First-principles data

- Al8Si (I4/mmm): r2SCAN meta-GGA ΔH_f 0.1 eV per atom